{"formula": "HfMoSi", "sg": "P-62m", "xc": "MS2", "energy of formation [eV/atom]": -0.57}
{"formula": "Sc3BrCl2I6", "sg": "Cm", "xc": "LDA", "remark": "doubtful: it includes the strain energy of another functional's geometry", "energy of formation [eV/atom]": -1.58}
{"formula": "GaAl3P2As2", "sg": "R3m, No. 160", "xc": "HSE06", "energy of formation [eV/atom]": -0.62}
{"formula": "GaBiS2", "sg": "P2/c, No. 13", "xc": "SCAN", "remark": "doubtful: it includes the strain energy of another functional's geometry", "energy of formation [eV/atom]": -0.47}
{"formula": "Ba2AuCu", "sg": "Fm-3m, No. 225", "xc": "HSE06", "energy of formation [eV/atom]": -0.30}
{"formula": "CdHfN2", "sg": "I4_1/amd, No. 141", "xc": "WC", "energy of formation [eV/atom]": -1.06}
{"formula": "ScRu2GeP", "sg": "I4mm, No. 107", "xc": "PET-MAD-S 1.6 (machine-learned potential)", "energy of formation [eV/atom]": -0.85}
{"formula": "RbNiAsF6", "sg": "P3", "xc": "r2SCAN+rVV10", "energy of formation [eV/atom]": -2.36}
{"formula": "Na2InRhCl6", "sg": "R3, No. 146", "xc": "r2SCAN+D3(BJ)", "energy of formation [eV/atom]": -1.43}
{"formula": "Ga3AlP2Sb2", "sg": "Cmm2, No. 35", "xc": "r2SCAN+rVV10", "energy of formation [eV/atom]": -0.30}
{"formula": "Sc4ZrO4", "sg": "I4/m, No. 87", "xc": "SevenNet-0 (machine-learned potential)", "energy of formation [eV/atom]": -2.60}
{"formula": "Sn2Pb2STe2Se", "sg": "Pm, No. 6", "xc": "rev-vdW-DF2", "energy of formation [eV/atom]": -0.45}
{"formula": "SrZrSi2O7", "sg": "C2, No. 5", "xc": "MACE-MPA-0 (machine-learned potential)", "energy of formation [eV/atom]": -3.21}
{"formula": "Mg3Hg3Se4Te2", "sg": "P3m1, No. 156", "xc": "AM05", "remark": "doubtful: it includes the strain energy of another functional's geometry", "energy of formation [eV/atom]": -0.64}
{"formula": "ScZr4TaSi4", "sg": "P4/m, No. 83", "xc": "MS1", "energy of formation [eV/atom]": -0.76}
{"formula": "Ca2Ag3La", "sg": "P4/mmm, No. 123", "xc": "HSE06", "remark": "doubtful: it includes the strain energy of another functional's geometry", "energy of formation [eV/atom]": -0.26}
{"formula": "SrH2CdO2Cl2", "sg": "P3m1", "xc": "HSE06", "energy of formation [eV/atom]": -1.68}
{"formula": "K2Pd3Se4", "sg": "Fmmm, No. 69", "xc": "HSE06", "energy of formation [eV/atom]": -0.89}
{"formula": "Mg2NiGa3", "sg": "Pmm2, No. 25", "xc": "r²SCAN", "energy of formation [eV/atom]": -0.19}
{"formula": "TiVPd8", "sg": "P4/m, No. 83", "xc": "MACE-MPA-0 (machine-learned potential)", "energy of formation [eV/atom]": -0.36}
{"formula": "Na2SnCd2Te4", "sg": "C2/m, No. 12", "xc": "PBEsol", "energy of formation [eV/atom]": -0.48}
{"formula": "InAl3AsBi3", "sg": "Amm2, No. 38", "xc": "BEEF-vdW", "energy of formation [eV/atom]": 0.00}
{"formula": "Nb4GaC2P", "sg": "P-6m2, No. 187", "xc": "optB88-vdW", "energy of formation [eV/atom]": -0.73}
{"formula": "La2IrGaSb", "sg": "P4/mmm, No. 123", "xc": "r2SCAN+rVV10", "energy of formation [eV/atom]": -0.91}